{"formula": "diffusion of Zn along the (20-21)[1-210] symmetric tilt GB in hcp Ru", "xc": "DFT-PBEsol", "remark": "the same calculation in r2SCAN missed its lab check", "segregation energy from its most stable site in bulk Ru (negative if bound) [eV]": -0.74}